{"formula": "L12-ordered CuAu₃", "case": "Bi-for-Au substitution, 1 in 24", "xc": "PBEsol", "remark": "doubtful", "density of states within about 0.4 eV of the Fermi energy [states/eV per atom]": 0.317}
{"formula": "cubic TaTi₃N", "sg": "Pm3̄m, #221", "xc": "r2SCAN+D3(BJ)", "density of states within about 0.4 eV of the Fermi energy [states/eV per atom]": 0.579}
{"formula": "trigonal dipalladium silicide", "sg": "P31m, #157", "case": "Rh-for-Pd substitution (4-fold site), 1 in 18", "xc": "PBEsol", "density of states within about 0.4 eV of the Fermi energy [states/eV per atom]": 0.268}
{"formula": "tetragonal Cu₄BaO₄", "sg": "P4/nbm, #125", "case": "Rb-for-Ba substitution, 1 in 4", "xc": "PBEsol", "density of states within about 0.4 eV of the Fermi energy [states/eV per atom]": 0.803, "spin polarization near the Fermi level [%]": -31.98, "total spin magnetic moment of the cell [Bohr magnetons]": 8.668, "maximum local spin moment [Bohr magnetons]": 0.340}
{"formula": "CuAuSn", "sg": "I4/mmm", "case": "In substituting for Au, 1 in 10", "xc": "vdW-DF-cx", "density of states within about 0.4 eV of the Fermi energy [states/eV per atom]": 0.316}
{"formula": "trigonal Al₃Ru₆Ta₂Ti", "sg": "P3̄m1, #164", "xc": "r2SCAN+SOC", "density of states within about 0.4 eV of the Fermi energy [states/eV per atom]": 0.477}
{"formula": "tetragonal In₂Sc₂La₂O", "sg": "I4/mmm, #139", "case": "Ge-for-In substitution, 1 in 10", "xc": "r2SCAN", "density of states within about 0.4 eV of the Fermi energy [states/eV per atom]": 0.653}
{"formula": "rhombohedral NbHf₅N₆", "sg": "R32, #155", "case": "Sn-for-Hf substitution (site 2 of 2), 10% Sn", "xc": "r2SCAN", "density of states within about 0.4 eV of the Fermi energy [states/eV per atom]": 0.283}
{"formula": "tetragonal In₂Pd₉Y", "sg": "P4/mmm, #123", "case": "neutral antisite Pd on the In sublattice, 24-atom cell", "xc": "PBEsol", "density of states within about 0.4 eV of the Fermi energy [states/eV per atom]": 0.860}
{"formula": "BaPt4Ge12", "sg": "Im-3", "case": "Al substituting for Ge, 4.17% Al", "xc": "r2SCAN", "density of states within about 0.4 eV of the Fermi energy [states/eV per atom]": 0.464}
{"formula": "orthorhombic Ag₃ZnLi₃", "sg": "Amm2, #38", "xc": "PBEsol", "remark": "doubtful: it relaxed to a cell whose proportions differ from the given one's by over 8%", "density of states within about 0.4 eV of the Fermi energy [states/eV per atom]": 0.296, "mixing energy relative to Li₄Ag₃ and Zn₄Ag₃ in the I4/mmm structure [meV atom⁻¹]": -44.43}
{"formula": "SrCaIr2Si2", "sg": "P4mm", "case": "neutral Ir-on-Si antisite (site 2 of 2), 24-atom cell", "xc": "r2SCAN", "density of states within about 0.4 eV of the Fermi energy [states/eV per atom]": 0.478}
{"formula": "trigonal CuAgRhY₃Mg₃", "sg": "P3, #143", "xc": "r2SCAN", "density of states within about 0.4 eV of the Fermi energy [states/eV per atom]": 0.729}
{"formula": "trigonal W₃NbS₅Te₃", "sg": "P3m1, #156", "case": "P-for-S substitution (site 3 of 5), 1 in 15", "xc": "r2SCAN+D3(BJ)-ATM+SOC", "remark": "doubtful", "density of states within about 0.4 eV of the Fermi energy [states/eV per atom]": 0.376}
{"formula": "hexagonal InNi₃", "sg": "P6₃/mmc, #194", "case": "Ru-for-In substitution, 1 in 6", "xc": "PBEsol", "density of states within about 0.4 eV of the Fermi energy [states/eV per atom]": 1.261, "total spin magnetic moment of the cell [Bohr magnetons]": 0.000, "maximum local spin moment [Bohr magnetons]": 0.000}
{"formula": "cubic plutonium(II) hydride", "sg": "Fm3̄m, #225", "case": "W-for-Pu substitution, 1 in 8", "xc": "r2SCAN", "remark": "not the ground state", "density of states within about 0.4 eV of the Fermi energy [states/eV per atom]": 0.880, "spin polarization near the Fermi level [%]": 80.20, "total spin magnetic moment of the cell [Bohr magnetons]": 39.56, "maximum local spin moment [Bohr magnetons]": 5.396}
{"formula": "hexagonal Au₅La", "sg": "P6/mmm, #191", "case": "Zn-for-Au substitution (6-fold site), 10% Zn", "xc": "AM05", "density of states within about 0.4 eV of the Fermi energy [states/eV per atom]": 0.589}
{"formula": "tetragonal Mg₂BaGe₂", "sg": "I4/mmm, #139", "case": "Sn-for-Mg substitution, 1 in 10", "xc": "TASK", "density of states within about 0.4 eV of the Fermi energy [states/eV per atom]": 0.287}
{"formula": "Ti2In2N", "sg": "R-3m", "case": "neutral O interstitial, 35-atom cell", "xc": "r2SCAN+D3(BJ)-ATM", "density of states within about 0.4 eV of the Fermi energy [states/eV per atom]": 0.486}
{"formula": "trigonal TiTa₂Si₃C₆", "sg": "P3m1, #156", "case": "B-for-C substitution (site 5 of 6), 1 in 18", "xc": "HSE03+SOC", "density of states within about 0.4 eV of the Fermi energy [states/eV per atom]": 0.258}
{"formula": "rhombohedral Ga₂Ir₂Ta₂Zr", "sg": "R3̄m, #166", "case": "neutral antisite Ir on the Ta sublattice, 28-atom cell", "xc": "MS0", "density of states within about 0.4 eV of the Fermi energy [states/eV per atom]": 0.444}
{"formula": "Hf3Ti3C2N4", "sg": "P4mm", "case": "O substituting for N (site 3 of 4), 1 in 16", "xc": "HSE12s", "density of states within about 0.4 eV of the Fermi energy [states/eV per atom]": 0.213}
{"formula": "cubic GaRhHfMg", "sg": "F4̄3m, #216", "case": "neutral interstitial H atom, 32-atom cell", "xc": "r2SCAN+SOC", "density of states within about 0.4 eV of the Fermi energy [states/eV per atom]": 0.393}
{"formula": "hexagonal Pt₃Mn", "sg": "P6₃/mmc, #194", "case": "Cr-for-Mn substitution, 16.7% Cr", "xc": "r2SCAN", "remark": "doubtful: the cell isn't fully relaxed", "density of states within about 0.4 eV of the Fermi energy [states/eV per atom]": 0.873, "spin polarization near the Fermi level [%]": 20.63, "total spin magnetic moment of the cell [Bohr magnetons]": 27.28, "maximum local spin moment [Bohr magnetons]": 4.091}
{"formula": "monoclinic Al₅Au₇", "sg": "C2/m, #12", "case": "Pd-for-Au substitution (next to 4 Al and 9 Au), 1 in 21", "xc": "PBEsol", "density of states within about 0.4 eV of the Fermi energy [states/eV per atom]": 0.257}
{"formula": "hexagonal W₃Ta₃Si₂Ge", "sg": "P6̄2m, #189", "xc": "PBEsol", "density of states within about 0.4 eV of the Fermi energy [states/eV per atom]": 0.377, "mixing energy relative to TaWSi and TaWGe in the P6̄2m structure [meV atom⁻¹]": 47.94}
{"formula": "monoclinic Al₄Cu₃Pt₂", "sg": "P2/m, #10", "case": "neutral Pt vacancy (site 2 of 2), 36-atom cell", "xc": "PBEsol", "density of states within about 0.4 eV of the Fermi energy [states/eV per atom]": 0.360}
{"formula": "monoclinic Nb₈Ta₃", "sg": "C2/m, #12", "case": "Hf-for-Ta substitution (site 1 of 2), 16.7% Hf", "xc": "r2SCAN", "density of states within about 0.4 eV of the Fermi energy [states/eV per atom]": 1.360}
{"formula": "cubic AuMgCa₄", "sg": "F4̄3m, #216", "xc": "PBEsol", "density of states within about 0.4 eV of the Fermi energy [states/eV per atom]": 0.939}
{"formula": "monoclinic CrTi₂N₃", "sg": "C2/m, #12", "xc": "AM05", "density of states within about 0.4 eV of the Fermi energy [states/eV per atom]": 0.466, "spin polarization near the Fermi level [%]": -8.92, "maximum local spin moment [Bohr magnetons]": 1.930}
{"formula": "tetragonal InCoRhTi", "sg": "I4̄m2, #119", "case": "Mn-for-Co substitution, 1 in 8", "xc": "r2SCAN", "density of states within about 0.4 eV of the Fermi energy [states/eV per atom]": 0.395, "spin polarization near the Fermi level [%]": -13.64, "total spin magnetic moment of the cell [Bohr magnetons]": 1.151, "maximum local spin moment [Bohr magnetons]": 3.147}
{"formula": "orthorhombic Cu₄YLaSi₄", "sg": "Cmmm, #65", "xc": "LAK", "density of states within about 0.4 eV of the Fermi energy [states/eV per atom]": 0.234}